First-principles data

Calculations on tetragonal Mg$_2$LiIr$_3$In$_2$ [P$\bar{4}$m2] with MACE-MPA-0 (machine-learned potential) yield a volume of 16.4 Å³ per atom.
With PBEsol, we obtain for cubic sodium monosilicide (NaSi) [Pm$\bar{3}$m] a theoretical density of 2.167 g/cm^3, a mean nearest-neighbour distance of 2.940 Å, a lattice parameter along the a axis of 3.395 Å and a shortest Na nearest-neighbor distance of 2.940 Å.
With revPBE, we obtain for trigonal ordered Ga$_{0.875}$Al$_{0.125}$P [P3m1] (-3% biaxial strain parallel to (0001)) a volume of 20.6 Å³ per atom.
Calculations on Cd4HgS5 [Imm2] (+2% biaxial strain in the (001) plane) with PET-MAD-S 1.6+D3(BJ) (machine-learned potential) (remark: without LO-TO splitting) yield a highest-frequency Γ mode without LO–TO splitting of 291 cm-1.
With SCAN, we obtain for cubic RhCuAl$_2$ [Fm$\bar{3}$m] (strained +3.38% in shear between [001] and [110]) a DOS near E$_F$ (about ±0.2 eV) of 0.342 states/eV per atom and an average electron speed at the Fermi level of 8.709 10⁵ m/s.
With PBE, we obtain for AgCuAu2Sn2 [Immm] (-1% biaxial strain in the (010) plane) a DOS near E$_F$ (about ±0.2 eV) of 0.349 states/eV per atom and a direction-averaged in-plane stress σ$_{ip}$ (positive for tension) of -1.072 GPa.
With MACE-MPA-0 (machine-learned potential), we obtain for orthorhombic ordered Ba$_{0.5}$Sr$_{0.5}$ZrO$_3$ [Imm2] (at 20 GPa) a volume of 13.4 Å³ per atom.
With SCAN, we obtain for trigonal dilithium hexafluorozirconate (+0.5% biaxial strain parallel to (0001)) (remark: doubtful) a conduction-band effective mass of 4.48 m₀.
Calculations on orthorhombic ordered Sn$_{1.5}$Si$_{1.5}$Ge$_2$C [Pmm2] with r²SCAN yield a lattice parameter along the a axis of 3.794 Å, a b-axis length of 3.877 Å, a cell parameter along the c axis of 16.35 Å, a theoretical density of 5.212 g/cm^3, a mean nearest-neighbour distance of 2.307 Å and a shortest Ge–X distance (X in the first shell) of 2.364 Å.
Calculations on trigonal Ga$_3$B$_3$N$_4$Sb$_2$ [P3m1] with rSCAN (remark: doubtful: it includes the strain energy of another functional's geometry) yield an enthalpy of formation of 0.37 eV/atom.
With MACE-MPA-0 (machine-learned potential), we obtain for GeZr2SiO8 [Imm2] an enthalpy of formation of -2.77 eV/atom.
Calculations on wurtzite lithium bromide with LDA yield an ε$_∞$ (isotropic average) of 2.808, a n$_{avg}$ (long-wavelength limit, mean over directions) of 1.676 and a birefringence n$_∥$ − n$_⊥$ relative to the optic axis of 0.009. Experiment gives LiBr (Fm-3m) an electronic permittivity of 3.16. Experiment gives LiBr (cubic, Fm-3m) a refractive index of 1.783 (single crystal, at 589 nm, 298 K).